Computed values

At the DFT (PBEsol) level, AlScIn2N4 in R-3m shows an εs of 38.1. At the CHGNet 0.3.0+D3(BJ) (machine-learned potential) level, CdMg2N2 in P-3m1 shows a V/N of 12.5 Å³/atom.